DFT results

| Formula | Space group | Theory | Remark | Computed direct gap E_g,dir [eV] |
|---|---|---|---|---|
| monoclinic ZnSnMg4O6 | P2/m, #10 | HSE06@PBE | - | 1.934 |
| hexagonal MoZrS4 | P-6m2, #187 | GFN1-xTB (tight binding) | doubtful: it relaxed to a cell whose proportions differ from the given one's by over 8% | 0.807 |